Computed values

HSE06 hybrid DFT run on GeSi5 in Imm2, +2% uniaxial strain along [001] finished: calculated lowest direct band-gap energy E_dir = 1.730 eV